Compound  System  Method  Result
the transition state of the gas-phase ligand exchange MoOF4 + BCl3 → MoOClF3 + BCl2F  singlet path, step 1 of 2  ωB97X-D3(BJ)  Mo-F distance (bond that the reaction breaks) 1.96 Å; Mo-F Mayer bond order (bond that the reaction breaks) 0.54; B-Cl distance (bond that the reaction breaks) 1.85 Å; B-Cl Mayer bond order (bond that the reaction breaks) 0.96; Mo-Cl distance (bond that the reaction forms) 2.77 Å; Mo-Cl Mayer bond order (bond that the reaction forms) 0.41
the transition state of the gas-phase protolysis Mo(OH)2F4 + H2O → Mo(OH)3F3 + HF  singlet path  ωB97X-D3(BJ)  Mo-F distance (breaking bond) 2.23 Å; Mo-F Mayer bond order (breaking bond) 0.44; H-O distance (breaking bond) 1.27 Å; H-O Mayer bond order (breaking bond) 0.36; Mo-O distance (forming bond) 2.05 Å; Mo-O Mayer bond order (forming bond) 0.76